Computed values

Y4H11F in Cm
functional: r²SCAN-L
remark: doubtful
hole mass (harmonic mean over directions): 0.248 m_e